{"formula": "Cl atom loss from gaseous VCl₃I to form VCl₂I", "xc": "B2GP-PLYP-D3(BJ)//ωB97X-D3(BJ)", "remark": "not checked against measurements", "bond dissociation energy D_0 [eV]": 3.55}
{"formula": "gas-phase dissociation CpH → Cp + H", "case": "parent molecule: cyclopentadiene", "xc": "ωB97M-V//ωB97X-D3(BJ)", "remark": "not checked against measurements", "bond dissociation energy D_0 [eV]": 3.44}
{"formula": "the gas-phase dissociation TeHEt → TeH + C2H5", "xc": "r²SCAN-D4//ωB97X-D3(BJ)", "remark": "not checked against measurements", "bond dissociation energy D_0 [eV]": 1.93}
{"formula": "the gas-phase dissociation nOctSH → CH2CH2CH2CH2CH2CH2SH + C2H5", "case": "parent molecule: 1-octanethiol", "xc": "PBE0-D3(BJ)//ωB97X-D3(BJ)", "remark": "not checked against measurements", "bond dissociation energy D_0 [eV]": 3.60}
{"formula": "the gas-phase dissociation Ru(chd)(CO) → Ru(CO) + chd", "case": "chd: 1,3-cyclohexadiene", "xc": "PBE0-D3(BJ)//ωB97X-D3(BJ)", "remark": "not checked against measurements", "bond dissociation energy D_0 [eV]": 2.60}
{"formula": "the gas-phase dissociation MgCl(NH2) → Mg(NH2) + Cl", "xc": "CCSD(T)//ωB97X-D3(BJ)", "remark": "not checked against measurements", "bond dissociation energy D_0 [eV]": 4.86}
{"formula": "the gas-phase dissociation Ge(OH)4 → Ge(OH)3 + OH", "xc": "r²SCAN-D4//ωB97X-D3(BJ)", "remark": "not checked against measurements", "bond dissociation energy D_0 [eV]": 4.24}
{"formula": "gas-phase dissociation Rh(MeCp)(CO)2 → Rh(CO)2 + MeCp", "xc": "r²SCAN-D4//ωB97X-D3(BJ)", "remark": "not checked against measurements", "bond dissociation energy D_0 [eV]": 3.67}
{"formula": "gas-phase dissociation B(allyl)Me2 → BMe2 + allyl", "xc": "ωB97M-V//ωB97X-D3(BJ)", "remark": "not checked against measurements", "bond dissociation energy D_0 [eV]": 3.79}
{"formula": "gas-phase dissociation BH2Ph → BHPh + H", "xc": "ωB97M-V//ωB97X-D3(BJ)", "remark": "not checked against measurements", "bond dissociation energy D_0 [eV]": 4.56}
{"formula": "gas-phase dissociation GaMe(vinyl) → Ga(vinyl) + CH3", "xc": "ωB97M-V//ωB97X-D3(BJ)", "remark": "not checked against measurements", "bond dissociation energy D_0 [eV]": 1.35}
{"formula": "Cl atom loss from gaseous GeCl₂(OH) to form GeCl(OH)", "xc": "PBE0-D3(BJ)//ωB97X-D3(BJ)", "remark": "not checked against measurements", "bond dissociation energy D_0 [eV]": 1.93}
{"formula": "the gas-phase dissociation CoCl2(AsH3) → CoCl2 + AsH3", "xc": "B2GP-PLYP-D3(BJ)//ωB97X-D3(BJ)", "remark": "not checked against measurements", "bond dissociation energy D_0 [eV]": 0.57}
{"formula": "gas-phase dissociation CH2(SiMe3)2 → (CH3)3SiCHSi(CH3)3 + H", "case": "parent molecule: bis(trimethylsilyl)methane", "xc": "ωB97M-V//ωB97X-D3(BJ)", "remark": "not checked against measurements", "bond dissociation energy D_0 [eV]": 4.20}
{"formula": "the gas-phase dissociation TeHEt → TeEt + H", "xc": "PBE0-D3(BJ)//ωB97X-D3(BJ)", "remark": "not checked against measurements", "bond dissociation energy D_0 [eV]": 2.65}
{"formula": "gas-phase dissociation GaMe2F → GaMe2 + F", "xc": "PBE0-D3(BJ)//ωB97X-D3(BJ)", "remark": "not checked against measurements", "bond dissociation energy D_0 [eV]": 5.66}
{"formula": "bond scission in a free Pt(C₂H₄)(CO)₂ molecule to form Pt(CO)₂ and C₂H₄", "xc": "r²SCAN-D4//ωB97X-D3(BJ)", "remark": "not checked against measurements", "bond dissociation energy D_0 [eV]": 1.26}
{"formula": "the gas-phase dissociation In(O2CH)3 → In(O2CH)2 + O2CH", "xc": "ωB97M-V//ωB97X-D3(BJ)", "remark": "not checked against measurements", "bond dissociation energy D_0 [eV]": 4.22}
{"formula": "the gas-phase dissociation AlCl2(OEt) → AlCl2 + OEt", "xc": "B2GP-PLYP-D3(BJ)//ωB97X-D3(BJ)", "remark": "not checked against measurements; a structure keeps a stray imaginary mode", "bond dissociation energy D_0 [eV]": 4.85}
{"formula": "F atom loss from gaseous GeF₂Br to form GeFBr", "xc": "B2GP-PLYP-D3(BJ)//ωB97X-D3(BJ)", "remark": "not checked against measurements", "bond dissociation energy D_0 [eV]": 3.11}
{"formula": "gas-phase dissociation PH2Ph → PH2 + Ph", "xc": "PBE0-D3(BJ)//ωB97X-D3(BJ)", "remark": "not checked against measurements", "bond dissociation energy D_0 [eV]": 3.41}
{"formula": "F atom loss from gaseous PO₂F to form PO₂", "xc": "CCSD(T)//ωB97X-D3(BJ)", "remark": "not checked against measurements", "bond dissociation energy D_0 [eV]": 5.15}
{"formula": "bond scission in a free BH(NH₃) molecule to form BH and NH₃", "xc": "B2GP-PLYP-D3(BJ)//ωB97X-D3(BJ)", "remark": "not checked against measurements; a ground state's spin is unsure", "bond dissociation energy D_0 [eV]": 0.66}
{"formula": "bond scission in a free TaF₃(NH₂) molecule to form TaF₃ and NH₂", "xc": "CCSD(T)//ωB97X-D3(BJ)", "remark": "not checked against measurements", "bond dissociation energy D_0 [eV]": 3.60}